[r²SCAN] amorphous In-Zn oxide (In:Zn = 2:1), O atom (bonded to 2 In and 2 Zn; 3.77 Å from the defect) at an O vacancy (charge 0; the missing O was bonded to 4 In; nearest metals In at 1.4 Å, In at 2.0 Å, In at 2.4 Å, In at 2.8 Å and Zn at 3.7 Å) (remark: not checked against measurements; a learned potential made the glass; with the core hole its sign may differ): initial-state chemical shift of the O 1s binding energy from its mean in the defect-free film = 0.17 eV, initial-state ΔBE(O 1s) vs. the same atom without the defect = -0.06 eV